[HSE] Ba5 Mg1 Mo2 O15 Sc2 (P6₃/mmc, hexagonal): heat of formation = -2.85 eV atom⁻¹
[r²SCAN] Cd1 Cu2 S1 Se3 Sn1 (Cm, monoclinic): heat of formation = -0.47 eV atom⁻¹
[r²SCAN] Sc5Hf2Ta3Os10 (R-3m): heat of formation = -0.63 eV atom⁻¹
[HSE] lead mercury zirconium oxide Pb₁₆HgZr₁₅O₄₈ (R3, rhombohedral): heat of formation = -2.40 eV atom⁻¹